formula & case & theory & remark & binding energy to a neighboring Ir vacancy (positive = attractive) [eV] & vacancy-mediated migration barrier into an adjacent Ir vacancy [eV] \\
\hline
Ga substituting for Ir in amorphous Ir$_{45}$Ta$_{55}$ & mean over sites & DFT-r2SCAN & not checked against measurements; a learned potential made the glass; only 2 sites gave a value; sites were chosen for an easy hop of the host's atom & -0.09 & 0.82 \\